DFT results

With HSE06 + SOC, we obtain for In substituting for Si in plane 2 (site 1, 4 Si neighbors) at the a-Ti0.50Si0.50/Si interface, sample 17 a segregation energy from the bulk of -0.953 eV and a shift of the electron barrier of 0.189 eV.

With r2SCAN (VASP, relaxed), we obtain for P for Si in plane 1 (site 3, with 2 Ti, 1 Ge and 2 Si as neighbours) at a contact of amorphous Ti0.62(Si,Ge)0.38 on Si0.5Ge0.5, sample 1 a segregation energy from the bulk of -1.22 eV, a shift of the electron barrier of -0.190 eV and a volume added by the dopant of -1.94 Å³.

Calculations on As for Si in the film (site 1, with 1 Ti and 3 Si as neighbours) at a contact of amorphous Ti0.50Si0.50 on Si, sample 4 with r2SCAN (VASP, relaxed, k points: 4) yield a segregation energy from the bulk of -0.821 eV, a shift of the electron barrier of 0.0116 eV and a volume added by the dopant of 1.84 Å³.

Calculations on the aluminum impurity in a cavity of the amorphous Ti0.50Ge0.50 overlayer at its contact with the germanium substrate (site 1, neighbouring 3 Ti and 5 Ge, sample 1) with PET-MAD (a learned potential, unrelaxed) yield a segregation energy from the bulk of 0.0287 eV.

With r2SCAN (VASP, relaxed), we obtain for a substitutional antimony impurity at the amorphous-Ti0.50Si0.50-on-Si contact (sample 16, atomic plane 2, Si site 4, first shell of 3 Ti and 3 Si) a segregation energy from the bulk of -1.23 eV, a shift of the electron barrier of -0.176 eV and a volume added by the dopant of 10.4 Å³.

Calculations on Ga substituting for Si in plane 5 (site 1, 4 Si neighbors) at the a-Ti0.50Si0.50/Si interface, sample 7 with PET-MAD (a learned potential, unrelaxed) yield a segregation energy from the bulk of 0.0216 eV.

Calculations on substitutional B on Si site 1 (2 Ge and 2 Si neighbors) in layer 4 of the a-Ti0.50(Si,Ge)0.50/Si0.5Ge0.5 interface (sample 14) with HSE06 + SOC yield a segregation energy from the bulk of -0.518 eV and a shift of the electron barrier of 0.779 eV.

Calculations on a substitutional phosphorus impurity at the amorphous-Pt0.50Si0.50-on-Si contact (sample 2, atomic plane 1, Si site 1, first shell of 2 Pt and 2 Si) with r2SCAN (VASP, relaxed) yield a segregation energy from the bulk of -0.82 eV, a shift of the electron barrier of -0.136 eV and a volume added by the dopant of 0.965 Å³.

Calculations on As for Si in plane 5 (site 1, with 1 Ge and 3 Si as neighbours) at a contact of amorphous Ti0.33(Si,Ge)0.67 on Si0.5Ge0.5, sample 4 with HSE06 + SOC yield a segregation energy from the bulk of -0.292 eV and a shift of the electron barrier of -0.865 eV.

With PET-MAD (a learned potential, unrelaxed), we obtain for Sb substituting for Si in plane 1 (site 1, 4 Si neighbors) at the a-Ni0.50Si0.50/Si interface, sample 3 a segregation energy from the bulk of -0.538 eV.

Calculations on P for Si in plane 5 (site 2, with 4 Si as neighbours) at a contact of amorphous Ti0.50Si0.50 on Si, sample 5 with r2SCAN (VASP, relaxed) yield a segregation energy from the bulk of -0.0929 eV, a shift of the electron barrier of -0.626 eV and a volume added by the dopant of -0.769 Å³.

Calculations on the Se_Ge substitutional defect with 3 Ti, 2 Ge and 1 Si nearest neighbors at site 2 in plane 1 of Si0.5Ge0.5/a-Ti0.50(Si,Ge)0.50 interface sample 2 with PET-MAD (a learned potential, unrelaxed) yield a segregation energy from the bulk of -1.69 eV.